DFT results

According to HSE06 on r2SCAN geometries, an In atom (bonded to 5 O; 2.99 Å from the defect) at interstitial H (charge -1; as H on metal; nearest metals Zn at 1.7 Å, Zn at 1.8 Å, Zn at 2.9 Å, In at 3.0 Å and Ga at 3.6 Å) in a-InGaZnO4 at a low density of 5.24 g/cm³ (remark: such values missed their lab check, which had only other elements; a learned potential made the glass; usually not the lowest form at this charge; includes a lasting rearrangement of the glass) has a ¹¹⁵In quadrupolar coupling constant C_Q of -422 MHz.
According to optB88-vdW//rev-vdW-DF2, Al(CH3)3* → Al(CH3)2* + CH3* on the Al/Sc-terminated Al3Sc(111) surface with 16.4 preadsorbed Al atoms/nm² (slab cell with a surface area of 1.16 nm²) (remark: the same calculation in rev-vdW-DF2 missed its lab check on clean surfaces' barriers; the surface itself rearranges; the layer rearranges into a lower form than its reference; an adsorbed state may be short-lived; only an estimate, as no saddle converged; the top lies below the separated reactants or products) has a reverse activation barrier from the separately adsorbed products of 0.29 eV.
At the B2GP-PLYP-D3(BJ)//ωB97X-D3(BJ) level, the gas-phase dissociative ionization e⁻ + SeHMe → SeMe⁺ + H + 2 e⁻ (remark: not checked against measurements) shows a thermodynamic energy threshold E_thr at 0 K of 11.88 eV.
At the HSE06-D3//r2SCAN+rVV10 level, H2O adsorbed on bare α-Al2O3(1-102) (coverage 0.82 per nm², intact) shows an adsorbate binding energy Eb (more negative = stronger binding) of -1.52 eV.
According to PBEsol, a supported Au_3 cluster on θ-TaN(0001) terminated by a complete NH layer at the next N positions (lowest-energy geometry found, no chemical reaction with the support) (remark: the same calculation in r2SCAN+rVV10 missed its lab check; an idealized termination) has a binding energy per atom relative to isolated adatoms (positive = bound) of 0.76 eV, a detachment energy of one atom to an isolated adatom of 1.15 eV, an energy per atom relative to the bulk metal of 1.62 eV and an energy released per atom on forming the adsorbed cluster from free gas-phase atoms (positive if exothermic) of 2.12 eV.
According to PBE0-D3(BJ), the gas-phase reaction PH2(OEt) → PH2(OH) + C2H4 has an imaginary frequency of the transition state (absolute value) of 1527 cm-1, a breaking C-H bond length in the transition state of 1.312 angstrom, a breaking O-C bond length in the transition state of 2.048 angstrom and a d(O-H) of the forming bond in the transition state of 1.334 angstrom.
At the HSE06//r2SCAN+rVV10 level, the reaction O(g) → O(surface) on originally adsorbate-free Ge(100) with buckled dimer rows in p(2×2) order, with 18.8 O nm⁻² added by adsorption (1.28 nm² slab cell) (remark: r2SCAN+rVV10 missed its lab check on metals; a rebuilt layer, which a real surface needn't reach) shows an average reaction energy from zero to this coverage of -5.29 eV.
According to PBE0-D3(BJ)/SMD//B3LYP-D4, the aqueous cleavage of the Ti-N bond of Ti(OH)3-NHTi(OH)3 (a cluster model of the oxidised surface of a nitride of Ti) by H2PO4⁻ (3 further explicit waters, etchant at 1 mol/L, a path on which the metal first binds the new group) (remark: this method missed its lab check; the metal has fewer neighbors than in many solids, so may react far more easily than its film; the metal may hold too few waters; ωB97M-V's barriers on metals are below measured ones; forms with a further bridge, which can be much lower, were left out) has a largest free energy barrier at 25 °C measured from the reactants or any preceding minimum of 23.8 kJ/mol and a log10 of the pseudo-first-order Eyring rate constant per bond in s⁻¹ at 25 °C and 1 mol/L etchant of 8.6.
At the B2GP-PLYP-D3(BJ)//ωB97X-D3(BJ) level, the dissociative attachment process e + TaCl5(CO) → Cl⁻ + TaCl4(CO) in the gas phase (remark: not checked against measurements) shows a thermodynamic energy threshold E_thr at 0 K of 0.08 eV.
According to scalar-relativistic r2SCAN, an isolated Cr⁰–Cs⁰ atom pair (positive sign corresponds to δ+ on Cs, lowest electronic state obtained) has a μ at 0.7 Å separation of -0.87 D, a μ at 0.8 Å separation of 1.14 D, a μ at 0.9 Å separation of 1.49 D, a μ at 1 Å separation of 1.32 D, a μ at 1.1 Å separation of 1.50 D and a μ at 1.2 Å separation of 0.29 D.
According to rev-vdW-DF2, an adlayer of atomic N on W(110) (1.14 nm² cell) has a work function for an areal density of 14.1 adsorbates per nm² of 6.15 eV and an average QTAIM (Bader) charge per adsorbate at 14.1 nm⁻² of -1.27 e.
At the PBEsol + defect scattering theory level, Mg on Ru's site in Ru (space group P63/mmc) shows an isotropic average of the dilute-limit defect resistivity per at.% of 6.72 μΩ cm per at.%.
According to r2SCAN-D4/SMD//B3LYP-D4 with 12 explicit outer waters, the aqueous half-reaction [VOF3(H2O)2] + e⁻ ⇌ [VOF3(H2O)]⁻ + H2O (remark: the method's mean absolute error on like measurements is 0.30 V) has a standard-state reduction potential referenced to SHE of 0.57 V.
At the r2SCAN ΔSCF on r2SCAN+rVV10 geometries level, a B atom (bonded to 3 Cl, and to O of the surface) of intact adsorbed BCl3 on silylated SiO2 (α-cristobalite, (101) face) with 2.4 –OSi(CH₃)₃ and 2.4 residual OH per nm² (coverage = 0.61/nm2) (remark: its lab check passed, but had no case like this; one of several forms of this termination; at best metastable, as a reacted form is lower) shows a B 1s binding energy (referenced to the vacuum level of the adsorbate-free surface, calibrated to one measured line) of 198.36 eV.
At the r2SCAN level, an interstitial Pt atom in beta-silicon nitride (ground-state configuration in each charge state) (remark: not checked against measurements) shows a P_min (q = 0), lowest principal value of the elastic dipole tensor Pij (P > 0 for expansion) of 4.7 eV, an intermediate eigenvalue of the elastic dipole tensor in charge state 0 (positive for lattice expansion) of 4.7 eV and a maximum eigenvalue of the elastic dipole tensor Pij for q = 0 (positive = expansive) of 8.4 eV.
At the r2SCAN with semicore states level, an O atom (bonded to 1 In and 2 Ga at 1.86 to 2.16 Å) in a-In-Ga-O (cation ratio In:Ga = 1:2) (defect-free, melt-quenched sample 1) (remark: such values missed their lab check; a learned potential made the glass) shows a ¹⁷O quadrupolar coupling constant C_Q of 5.33 MHz.
According to RPBE ΔSCF on r2SCAN+rVV10 geometries, a C atom (bonded to H and 2 C) of intact adsorbed hexafluoroacetylacetone (enol) on clean TiN(100) surface (coverage = 0.86/nm2) (remark: its lab check passed, but had no case like this; at best metastable, as a reacted form is lower) has an EB(C 1s) (EF = 0, calibrated to one experimental line) of 284.75 eV.
According to r2SCAN, an In atom (neighbours O at 2.08, 2.13, 2.18, 2.28, 2.29 and 2.30 Å; nearest metal In at 3.26 Å; 4.43 Å from the defect) at an O vacancy (charge +1; the missing O was bonded to 2 In and 2 Ga; nearest metals Ga at 1.8 Å, Ga at 2.2 Å, In at 2.5 Å, In at 2.6 Å and In at 3.6 Å) in a-In-Ga-O (cation ratio In:Ga = 3:1) (remark: a learned potential made the glass; it may ionize in a larger cell; this form is never the stable one in HSE06) has a s-orbital spin population in the atom's PAW sphere of 0.003 electrons, a p-orbital spin population in the atom's PAW sphere of 0.001 electrons and a local d spin magnetization in the PAW sphere of 0.000 electrons.
At the LAK on r2SCAN geometries level, an O atom (bonded to 4 In at 2.15 to 2.30 Å) in amorphous In-Ga-Zn oxide (In:Ga:Zn = 3:1:1) (defect-free, quenched sample 2) (remark: such values missed their lab check; a learned potential made the glass) shows a ¹⁷O quadrupolar coupling constant C_Q of 3.35 MHz.
At the dielectric-dependent range-separated hybrid r2SCAN level, substitutional nitrogen on the selenium sublattice of an unsupported 2H-WSe2 monolayer at 2% tensile biaxial strain shows a maximum stable defect charge q_max of 1 e and a lowest stable charge state of -1 e.
At the B3LYP-D4/C-PCM level, H3O⁺-mediated hydrolytic rupture of the Sn–N bond of the oxidized tin nitride surface model Sn(OH)3-NHSn(OH)3 in aqueous acid (hydrolysis reaction, 3 additional explicit waters, etchant concentration 1 mol/L) (remark: this method missed its lab check; rough, as its top isn't a saddle; the metal has fewer neighbors than in many solids, so may react far more easily than its film; the metal may hold too few waters; ωB97M-V's barriers on metals are below measured ones; forms with a further bridge, which can be much lower, were left out) shows a Gibbs free energy at 25 °C of the upper point relative to the lower point (points taken from the ωB97M-V barrier) of 54.8 kJ/mol.
According to HSE06 on r2SCAN geometries, an O atom (bonded to 3 Zn at 1.88 to 1.99 Å) in amorphous oxide with a metal composition of In:Ga:Zn = 1:1:4 (defect-free, melt-quenched sample 4) (remark: such values missed their lab check; a learned potential made the glass) has a ¹⁷O quadrupolar coupling constant C_Q of 4.26 MHz.
According to r2SCAN, an In atom (bonded to 5 O; to 6 O without the defect; 2.03 Å from the defect) at an O vacancy (charge +2; the missing O was bonded to 1 In and 3 Ga; nearest metals In at 2.0 Å, Ga at 2.2 Å, Ga at 2.4 Å, Ga at 2.8 Å and Ga at 3.3 Å) in a-In-Ga-O (cation ratio In:Ga = 1:5) (remark: such values missed their lab check, which had only other elements; a learned potential made the glass; includes a lasting rearrangement of the glass) has a ¹¹⁵In quadrupolar coupling constant C_Q of 307 MHz and an electric field gradient asymmetry parameter of 0.59.
According to optB88-vdW//rev-vdW-DF2, H/RuSi(110) with mixed Ru/Si termination (CsCl-type) (slab cell with a surface area of 0.97 nm²) (remark: not checked against measurements; the surface itself rearranges) has an average formation energy per adsorbate at a coverage of 20.6 nm⁻², relative to gas-phase H2 of -0.01 eV and an average formation energy per adsorbate at a coverage of 23.7 nm⁻², relative to gas-phase H2 of 0.04 eV.
At the DD-r2SCAN level, Zr incorporated on the Mg sublattice in magnesium oxide (ground-state configuration in each charge state) (remark: not checked against measurements) shows a charge-state transition level (+2/+1) referenced to the VBM of 5.96 eV, a d(ET − EV)/dp, +2/+1 level of -4 meV/GPa and a d(EC − ET)/dp, +2/+1 level of 69 meV/GPa.
At the RPBE//PBE0-D3(BJ) level, the gas-phase reaction Al(C2H5)Br2 → AlBr2 + C2H5 (remark: not checked against measurements) shows a ΔrH(298 K) of 269.4 kJ/mol.
According to PBE0-D3(BJ)/SMD//B3LYP-D4 with no outer waters, the aqueous conversion of [Ga(C7H5O2)(H2O)5]²⁺ (octahedral, singlet, ligand bound by 1 carboxyl O) to [Ga(C7H5O2)(H2O)4]²⁺ (octahedral, singlet, ligand bound by 2 carboxyl O) (balanced by liquid water; ligand, in any protonation state: benzoate) (remark: not checked against measurements) has a standard free energy change ΔG° at 25 °C of 18.4 kJ/mol.
According to optB86b-vdW on r2SCAN geometries, vacancy-mediated Ta diffusion in nickel monoaluminide (space group Pm-3m) (substituting for Ni, as a complex with a vacant Ni site) (remark: not checked against measurements; an upper bound; activation energies built on it missed their lab check) has a migration barrier in all three dimensions of 2.49 eV and a peak energy of the highest impurity–vacancy exchange step, measured from the most strongly bound impurity–vacancy pair of 1.58 eV.
According to r2SCAN, [001](110) slip in ruthenium aluminide (space group Pm-3m) (remark: not checked against measurements; this method probably overstates the magnetism) has an unstable stacking-fault energy, relaxed only along the normal of 1130 mJ/m², a fraction of the full slip at which the generalized stacking fault energy peaks, relaxed only along the normal of 0.5 and a peak restoring shear stress from the GSFE curve, normal-only relaxation of 17.10 GPa.
According to r2SCAN+rVV10//rev-vdW-DF2, the reaction Ta(CH3O)5(g) + 2 SiH2I2(g) → TaSi2(s) + 5 CO(g) + 15/2 H2(g) + 4 HI(g) (remark: this method missed its lab check, putting depositions too far uphill) has an electronic reaction energy ΔEr of 13.94 eV, a Gibbs free energy change at 200 °C for gaseous reactants and products each at 1 bar of 3.71 eV, a Gibbs free energy change at 300 °C for gaseous reactants and products each at 1 bar of 2.00 eV and a Gibbs free energy change at 400 °C for gaseous reactants and products each at 1 bar of 0.28 eV.
According to rev-vdW-DF2//r2SCAN+rVV10, the removal of one surface atom as SiH(g) on originally adsorbate-free Si(100) with buckled dimer rows in p(2×2) order, with 6.8 H nm⁻² added by adsorption (1.18 nm² slab cell) (remark: not checked against measurements; an upper bound) has an energy required for removal at the least strongly held site found, any ligands being taken from the surface of 6.48 eV.
According to optB88-vdW//r2SCAN+rVV10, Mo(CO)6 adsorbed on a full inhibitor layer of ethanethiol (bound by EtSH → C2H5S* + ½ H2; 5.9 per nm²), less one molecule per cell, on bare Mo(110) (1.54 nm² cell) (remark: not checked against measurements) has a ΔE_ads for the molecularly adsorbed state (negative = stable) of -0.27 eV.